rs-ZnO with 25 cation% Mg (zero stress, one Zn36Mg12O48 special quasirandom structure (SQS)) was studied in DFT-LDA (remark: the same calculation in r2SCAN+rVV10 missed its lab check), where its energy relative to the wurtzite phase equals 87.5 meV per formula unit. layered hexagonal (held flat) ZnO with Be on 25% of the cation sites (stress-free, one quasi-random Zn36Be12O48 cell) was studied in r2SCAN+rVV10 (remark: not checked against measurements), where its energy relative to the wurtzite phase equals 180.9 meV per formula unit. rs-GaN with 41.7 cation% Sc (zero stress, one Ga28Sc20N48 special quasirandom structure (SQS)) was studied in DFT-LDA (remark: the same calculation in r2SCAN+rVV10 missed its lab check), where its energy relative to the wurtzite phase equals 201.4 meV per formula unit. gallium-doped AlN, hexagonal BN-like polymorph with planarity enforced, 33.3% cation-site doping (zero stress, one Al32Ga16N48 special quasirandom structure (SQS)) was studied in DFT (r2SCAN) (remark: not checked against measurements), where its energy relative to the wurtzite phase equals 357.4 meV per formula unit. calcium and vanadium co-doped AlN, rocksalt phase, at 8.33% and 4.17% of the cation sites, respectively (zero stress, one Al42Ca4V2N48 special quasirandom structure (SQS)) was studied in HSE06 on r2SCAN+rVV10 geometries (remark: the same calculation in r2SCAN+rVV10 missed its lab check), where its energy relative to the wurtzite phase equals 341.2 meV per formula unit. zinc blende Zn0.67Mg0.33O with Be on 16.7% of the cation sites (stress-free, one quasi-random Zn24Mg16Be8O48 cell) was studied in HSE06 on r2SCAN+rVV10 geometries (remark: not checked against measurements), where its energy relative to the wurtzite phase equals 30.3 meV per formula unit. layered hexagonal (held flat) GaN with Zr on 6.25% of the cation sites and compensating vacancies on 2.08% of the cation sites (stress-free, one quasi-random Ga44Zr3N48 cell) was studied in DFT-LDA (remark: not checked against measurements), where its energy relative to the wurtzite phase equals 374.2 meV per formula unit. layered hexagonal (held flat) GaN with Mg on 16.7% of the cation sites and Zr on 16.7% of the cation sites (stress-free, one quasi-random Ga32Mg8Zr8N48 cell) was studied in DFT (PBEsol) (remark: not checked against measurements), where its energy relative to the wurtzite phase equals 210.9 meV per formula unit. Within DFT (PBEsol), zinc-blende-type AlN alloyed with Dy at a cation fraction of 4.17% (zero stress, one Al46Dy2N48 special quasirandom structure (SQS)) (remark: not checked against measurements) is found to have an energy relative to the wurtzite phase of 50.9 meV per formula unit. zinc blende AlN with Zn on 8.33% of the cation sites and V on 4.17% of the cation sites (stress-free, one quasi-random Al42Zn4V2N48 cell) was studied in DFT-LDA (remark: not checked against measurements), where its energy relative to the wurtzite phase equals 74.9 meV per formula unit. Within DFT (PBEsol), rock salt Al0.75Sc0.25N with Ca on 2.08% of the cation sites and Hf on 2.08% of the cation sites (stress-free, one quasi-random Al34Sc12HfCaN48 cell) (remark: the same calculation in r2SCAN+rVV10 missed its lab check) is found to have an energy relative to the wurtzite phase of 80.2 meV per formula unit. Within DFT (PBEsol), B1-phase Al0.75Sc0.25N with Hf occupying 12.5% of the cation sites and 4.17% of the cation sites vacant for charge compensation (zero stress, one Al28Sc12Hf6N48 special quasirandom structure (SQS)) (remark: the same calculation in r2SCAN+rVV10 missed its lab check) is found to have an energy relative to the wurtzite phase of -10.9 meV per formula unit.